Calculated properties

Formula, Case, Method, Remark, Result
Ta-doped monoclinic HfO2 (P21/c) with 12.5% of cation sites doped and charge-compensating cation vacancies on 3.12% of cation sites, "no applied stress, one SQS realization with cell contents Hf27Ta4O64", DFT-PBEsol, not checked against measurements, calculated band gap Eg (counting any defect levels) 3.54 eV
"monoclinic (P21/c) ZrO2 with Y on 6.25% of the cation sites, Ga on 6.25% of the cation sites and compensating vacancies on 3.12% of the O sites", "stress-free, one quasi-random Zr28Y2Ga2O62 cell", DFT-PBEsol, not checked against measurements, calculated band gap Eg (counting any defect levels) 3.62 eV
layered hexagonal (held flat) GaN with Sc on 20.8% of the cation sites, "stress-free, one quasi-random Ga38Sc10N48 cell", DFT-r2SCAN, the same calculation in HSE06 missed its lab check, calculated band gap Eg (counting any defect levels) 1.95 eV
polar orthorhombic Hf0.5Zr0.5O2 (space group Pca2₁), "+1% biaxially strained (111) film, disorder represented by a single Hf16Zr16O64 SQS, concerted polarization flip along the tetragonal pathway", HSE06 on r2SCAN+rVV10 geometries, -, calculated band gap Eg (at the transition state) 5.99 eV
polar orthorhombic (Pca21) Hf0.5Zr0.5O2 with Si on 6.25% of the cation sites and uncompensated vacancies on 3.12% of the O sites, "stress-free, one quasi-random Hf15Zr15Si2O62 cell, uniform polarization reversal through the tetragonal structure", HSE06 on r2SCAN+rVV10 geometries, the polar phase is strongly distorted, calculated band gap Eg (at the transition state) 1.97 eV
w-GaN:La with La at 8.33% of cation sites, "(0001) growth plane, -1% biaxial strain, disorder represented by a single quasi-random Ga44La4N48 supercell", HSE06 on r2SCAN+rVV10 geometries, this method missed its lab check, calculated band gap Eg (counting any defect levels) 2.84 eV
polar orthorhombic (Pca21) ZrO2 with Al on 6.25% of the cation sites and compensating vacancies on 1.56% of the O sites, "clamped to the polar phase's (111) plane at +2% biaxial strain, in its own lowest orientation, one quasi-random Zr30Al2O63 cell", HSE06 on r2SCAN+rVV10 geometries, not checked against measurements; the best-oriented polar phase is strongly distorted, calculated band gap Eg (counting any defect levels) 5.08 eV
layered-hexagonal GaN with zero layer buckling imposed, "wz (0001) in-plane lattice, ε∥ = +1%", r2SCAN+rVV10, the same calculation in HSE06 missed its lab check, calculated band gap Eg 2.26 eV
Mg-doped polar orthorhombic ZrO2 (Pca2₁) with Mg on 3.12% of cation sites and charge-compensating vacancies on 1.56% of O sites, "(111) growth plane, +1% biaxial strain, disorder represented by a single quasi-random Zr31MgO63 supercell", HSE06 on r2SCAN+rVV10 geometries, not checked against measurements, calculated band gap Eg (counting any defect levels) 5.14 eV
r-TiO2 (rutile phase), "(100) film strained 25% of the way to the lattice of SnO2, space group Pnn2", DD-PBE0 on r2SCAN+rVV10 geometries, not checked against measurements, calculated band gap Eg 3.02 eV
a (001) superlattice of rutile TiO2 and SiO2, "1 and 3 cation planes in turn, stress-free, space group Cmmm", DD-PBE0 on r2SCAN+rVV10 geometries, not checked against measurements, calculated band gap Eg 4.08 eV
P21/c HfO2 with 6.25% of the cations replaced by Al and 6.25% by P, "no applied stress, one SQS realization with cell contents Hf28Al2P2O64", DFT-HSE06, not checked against measurements, calculated band gap Eg (counting any defect levels) 5.76 eV
polar orthorhombic (Pca21) HfO2, (001) film at -1% biaxial strain, DFT-r2SCAN, not checked against measurements, calculated band gap Eg 4.99 eV
"P21/c ZrO2 with 6.25% of the cations replaced by Gd, charge-balanced by O vacancies at 1.56% site concentration", "epitaxially strained to the (001) plane of the polar phase at -1% biaxial strain, in its own lowest-energy orientation, single Zr30Gd2O63 SQS", HSE06 on r2SCAN+rVV10 geometries, not checked against measurements; 4f levels left out, calculated band gap Eg (counting any defect levels) 5.25 eV
"La+Nb co-substituted HfO2 with the tetragonal P42/nmc structure (cation-site fractions: 6.25% La, 6.25% Nb)", "epitaxially strained to the (001) plane of the polar phase at 0% biaxial strain, in its own lowest-energy orientation, single Hf28La2Nb2O64 SQS", HSE06 on r2SCAN+rVV10 geometries, "not checked against measurements; the tetragonal cell is distorted, and is tetragonal only on average", calculated band gap Eg (counting any defect levels) 4.75 eV
polar orthorhombic (Pca21) ZrO2 with Ga on 6.25% of the cation sites and Nb on 6.25% of the cation sites, "stress-free, one quasi-random Zr28Ga2Nb2O64 cell", HSE06 on r2SCAN+rVV10 geometries, not checked against measurements, calculated band gap Eg (counting any defect levels) 4.73 eV
Mg-doped polar orthorhombic HfO2 (Pca2₁) with Mg on 3.12% of cation sites and charge-compensating vacancies on 1.56% of O sites, "(001)-oriented film at +1% epitaxial strain, biaxial, one Hf31MgO63 special quasirandom structure, uniform switching in which polar layers become spacers and vice versa", HSE06 on r2SCAN+rVV10 geometries, -, calculated band gap Eg (at the transition state) 5.19 eV
w-GaN:In with In at 16.7% of cation sites, "(0001) growth plane, -1% biaxial strain, disorder represented by a single quasi-random Ga40In8N48 supercell", HSE06 on r2SCAN+rVV10 geometries, this method missed its lab check, calculated band gap Eg (counting any defect levels) 2.66 eV
substoichiometric polar Pca2_1 ZrO2 with uncompensated oxygen vacancies occupying 6.25% of the O sublattice, "Zr32O60 supercell, zero stress", HSE06 on r2SCAN+rVV10 geometries, not checked against measurements, calculated band gap Eg (counting any defect levels) 2.00 eV
TiO2 in the rutile structure with Lu on 2 of the Ti sites and 1 O site left vacant in 8 formula units, "lowest-energy configuration found, zero stress, space group Imm2", DFT-PBEsol, not checked against measurements; 4f levels left out, calculated band gap Eg 2.51 eV
"polar orthorhombic (Pca21) HfO2 with Y on 12.5% of the cation sites and compensating vacancies on 3.12% of the O sites, with the dopants filling adjacent cation planes in turn, normal to the polar phase's a axis", "stress-free, Hf28Y4O62 cell", HSE06 on r2SCAN+rVV10 geometries, not checked against measurements, calculated band gap Eg (counting any defect levels) 5.53 eV
layered hexagonal (held flat) GaN with Mg on 25% of the cation sites and Ta on 12.5% of the cation sites, "stress-free, one quasi-random Ga30Mg12Ta6N48 cell", DFT (LDA), the same calculation in HSE06 missed its lab check, calculated band gap Eg (counting any defect levels) 1.28 eV
TiO2 in the rutile structure with Ba on 2 of the Ti sites and vacancies on 2 of the O sites in 8 formula units, "lowest-energy config. found, stress σ = 0, s.g. C2", DD-PBE0 on r2SCAN+rVV10 geometries, "not checked against measurements; the rutile cell is probably only metastable; the rutile cell is partly reconstructed; functionals give different space groups; the structure is a saddle, not a minimum", calculated band gap Eg 4.93 eV
perovskite SrTiO3 with 2 Ta substituting for Ti and 1 Sr vacancy per 8 formula units, "lowest-energy config. found, stress σ = 0, s.g. P2", DD-PBE0 on r2SCAN+rVV10 geometries, not checked against measurements, calculated band gap Eg 3.50 eV
monoclinic ZrO2 (P21/c) alloyed with Sn at 12.5% of the metal sites, "no applied stress, one SQS realization with cell contents Zr28Sn4O64", r2SCAN+rVV10, not checked against measurements, calculated band gap Eg (counting any defect levels) 3.95 eV
W-doped monoclinic Hf0.5Zr0.5O2 (P21/c) with 12.5% of cation sites doped and charge-compensating cation vacancies on 6.25% of cation sites, "no applied stress, one SQS realization with cell contents Zr14Hf12W4O64", HSE06 on r2SCAN+rVV10 geometries, not checked against measurements, calculated band gap Eg (counting any defect levels) 4.16 eV
monoclinic (P21/c) Hf0.5Zr0.5O2 with V on 12.5% of the cation sites and compensating vacancies on 3.12% of the cation sites, "stress-free, one quasi-random Zr14Hf13V4O64 cell", r2SCAN+rVV10, not checked against measurements, calculated band gap Eg (counting any defect levels) 2.40 eV
wurtzite AlN with Gd on 8.33% of the cation sites, "(0001) film at +2% biaxial strain, one quasi-random Al44Gd4N48 cell", DFT (LDA), the same calculation in HSE06 missed its lab check; 4f levels left out, calculated band gap Eg (counting any defect levels) 3.49 eV
monoclinic ZrO2 (P21/c) alloyed with Ti at 6.25% of the metal sites, "epitaxially strained to the (111) plane of the polar phase at +2% biaxial strain, in its own lowest-energy orientation, single Zr30Ti2O64 SQS", DFT-PBEsol, not checked against measurements, calculated band gap Eg (counting any defect levels) 3.23 eV
wurtzite Al0.67Sc0.33N with Y on 16.7% of the cation sites, "(0001) film at +1% biaxial strain, one quasi-random Al24Sc16Y8N48 cell", DFT-PBEsol, the same calculation in HSE06 missed its lab check, calculated band gap Eg (counting any defect levels) 2.32 eV
"monoclinic Hf0.25Zr0.75O2 (P21/c) missing 4.69% of its O atoms, with the resulting vacancies uncompensated", "no applied stress, one SQS realization with cell contents Zr24Hf8O61", DFT (LDA), not checked against measurements, calculated band gap Eg (counting any defect levels) 0.63 eV
bilayer of α-In2Se3 (fourfold side down) in AbBcA CaAbC stacking, "site letters run upward through the stack, cations lowercase and anions uppercase", HSE06 on r2SCAN+rVV10 geometries, "not checked against measurements; a layer's own planes slip at some shifts, so it may keep its form only by symmetry", calculated band gap Eg 0.20 eV